First-principles data

With DFT-r2SCAN, we obtain for the neutral Nb vacancy in A15 Nb₃Ga (Nb-rich environment, 32 atoms per supercell) a formation energy of 1.93 eV.

Calculations on a neutral As antisite on the Al site (next to 4 As) in tetragonal Al₃PAs₂ (#119) (supercell size: 30 atoms, reference: pure elements) with DFT-PBE yield a formation energy of 2.28 eV.

With DFT (LDA), we obtain for a neutral Bi antisite on the vanadium site in monoclinic BiVP₂Br₂ (#6) (supercell size: 24 atoms, reference: pure elements) (remark: doubtful: it includes the strain energy of another functional's geometry) a formation energy of 0.92 eV.

Calculations on the neutral Cu vacancy (site 2 of 2) in orthorhombic LiCu₃ (#69) (biaxially strained by -0.5% in the (110) plane, supercell of 32 atoms, copper-rich) with PBE+D3(BJ) (remark: doubtful: it includes the strain energy of another functional's geometry) yield a formation energy of 1.38 eV.

Calculations on a neutral In vacancy in ScCu2InO4 (P-3m1) (under -1% of biaxial strain in the (0001) plane, 32-atom cell, from the pure elements) with DFT (LDA) (remark: doubtful: it includes the strain energy of another functional's geometry) yield a formation energy of 6.49 eV.

Calculations on a neutral interstitial N atom in fcc platinum (supercell size: 27 atoms, reference: pure elements) with DFT-r2SCAN yield a formation energy of 2.35 eV.

With RPBE, we obtain for a neutral O vacancy (4-fold site) in Sr2GaSbO6 (I4/m) (40-atom cell, from the pure elements) (remark: doubtful: it includes the strain energy of another functional's geometry) a formation energy of 3.05 eV.

With DFT-r2SCAN, we obtain for a neutral Sc antisite on the Y site in monoclinic Y₂Sc₂InN₅ (#12) (supercell size: 30 atoms, reference: pure elements) (remark: doubtful: it includes the strain energy of another functional's geometry) a formation energy of -0.20 eV.

Calculations on a neutral Ta interstitial in rhombohedral Na₂TaNbO₆ (#146) (supercell size: 40 atoms, reference: pure elements) with AM05 (remark: doubtful: it includes the strain energy of another functional's geometry) yield a formation energy of 2.87 eV.

With DFT-r2SCAN, we obtain for the neutral Pd vacancy in hexagonal iron palladium (FePd) (#194) (Fe-rich environment, 36 atoms per supercell) (remark: doubtful: it includes the strain energy of another functional's geometry) a formation energy of 1.35 eV.

Calculations on the neutral P vacancy (next to 1 Al and 3 Ga) in trigonal GaAlP₂ (#156) (supercell size: 36 atoms, reference: pure elements) with DFT-r2SCAN (remark: doubtful) yield a formation energy of 3.95 eV.

Calculations on a neutral S interstitial in trigonal W₂S₂SeTe (#156) (supercell size: 24 atoms, reference: pure elements) with optB88-vdW (remark: doubtful: it includes the strain energy of another functional's geometry) yield a formation energy of 1.08 eV.

With DFT-PBE, we obtain for a neutral Te-on-Se antisite (next to 1 Hf and 2 Pt) in a sheet of HfPtSe2Te2 (36-atom cell, from the pure elements) (remark: doubtful: it includes the strain energy of another functional's geometry) a formation energy of 0.29 eV.

Calculations on the neutral O vacancy in spinel zinc gallate (supercell size: 28 atoms, reference: pure elements) with MACE-MPA-0 (machine-learned potential) yield a formation energy of 5.12 eV.

With RPBE, we obtain for the neutral Ga vacancy (next to 3 As and 1 P) in monoclinic Ga₂Al₃P₄As (#8) (supercell size: 30 atoms, reference: pure elements) (remark: doubtful: it includes the strain energy of another functional's geometry) a formation energy of 2.84 eV.

Calculations on a neutral Cr-on-Mo antisite (site 1 of 2) in Mo3CrN4 (P-6m2) (32-atom cell, from the pure elements) with rev-vdW-DF2 (remark: doubtful: it includes the strain energy of another functional's geometry) yield a formation energy of 0.02 eV.

With WC, we obtain for the neutral Cd vacancy (site 2 of 2) in a sheet of Cd₂AsPSe₆ (supercell size: 30 atoms, reference: pure elements) (remark: doubtful: it includes the strain energy of another functional's geometry) a formation energy of 2.70 eV.

Calculations on a neutral In interstitial in trigonal InGaS₂ (#164) ((0001) biaxial strain ε = +0.75%, 32-atom cell, relative to the pure elements) with PET-OMAD-S+D3(BJ) (machine-learned potential) yield a formation energy of 1.67 eV.

With DFT-PBEsol, we obtain for the neutral Se vacancy (site 2 of 2) in trigonal Zn₃S₂Se (#156) (supercell size: 36 atoms, reference: pure elements) a formation energy of 3.26 eV.

Calculations on the neutral Ge vacancy (next to 4 Si) in monoclinic SnSi₄Ge₅ (#8) (supercell size: 30 atoms, reference: pure elements) with DFT-r2SCAN (remark: doubtful: it includes the strain energy of another functional's geometry) yield a formation energy of 2.30 eV.

With r²SCAN+D3(BJ)-ATM, we obtain for the neutral O vacancy (site 3 of 5) in triclinic KLi₄NbO₅ (#2) (supercell size: 44 atoms, reference: pure elements) (remark: doubtful: it includes the strain energy of another functional's geometry) a formation energy of 6.90 eV.

Calculations on a neutral Ge antisite on the Sn site in trigonal Si₃Ge₂Sn (#156) (supercell size: 24 atoms, reference: pure elements) with DFT-PBE (remark: doubtful: it includes the strain energy of another functional's geometry) yield a formation energy of -0.57 eV.

With DFT-PBEsol, we obtain for a neutral C vacancy in rock-salt TaC (Fm-3m) (32-atom cell, C-rich) a formation energy of 0.72 eV.

Calculations on the neutral S vacancy (next to 5 Bi and 1 Sb) in a sheet of Bi₃SbS₃Te₃ (supercell size: 20 atoms, reference: pure elements) with DFT-PBE yield a formation energy of 1.65 eV.

With PBE+D3(BJ), we obtain for the neutral Te vacancy (site 1 of 3) in monoclinic Sb₂As₂Se₃Te₃ (#8) (supercell size: 30 atoms, reference: pure elements) a formation energy of 1.83 eV.

Calculations on a neutral Ti antisite on the Ag site (next to 2 Ag, 3 Ge, 1 Si and 6 Ti) in orthorhombic Ag₂Ti₂SiGe (#31) (supercell size: 24 atoms, reference: pure elements) with PET-OMat-S (machine-learned potential) yield a formation energy of -0.94 eV.

With DFT-PBE, we obtain for a neutral Al interstitial in monoclinic In₂Ga₃AlN₆ (#8) (supercell size: 36 atoms, reference: pure elements) a formation energy of 5.28 eV.

With DFT-PBEsol, we obtain for a neutral Si interstitial in diamond cubic Si (Fd-3m) (32-atom cell, from the pure elements) a formation energy of 3.34 eV.

With SevenNet-l3i5 (machine-learned potential), we obtain for a neutral Rh-on-Na antisite in O3-NaRhO2 (R-3m) (under -3% of biaxial strain in the (0001) plane, 28-atom cell, from the pure elements) a formation energy of 4.37 eV.

Calculations on a neutral Ti antisite on the Al site (next to 8 Al, 3 Nb and 1 Ti) in monoclinic TiNbAl₆ (#12) (supercell size: 24 atoms, reference: pure elements) with DFT-PBE (remark: doubtful: it includes the strain energy of another functional's geometry) yield a formation energy of 0.99 eV.

Calculations on a neutral interstitial Li atom in triclinic SiGe (#1) (Ge-rich environment, 32 atoms per supercell) with DFT-PBE (remark: doubtful: it includes the strain energy of another functional's geometry) yield a formation energy of 0.38 eV.

With DFT-PBEsol, we obtain for a neutral Cs antisite on the Rb site in cubic CsRb₃H₄ (#221) (supercell size: 32 atoms, reference: pure elements) a formation energy of -0.03 eV.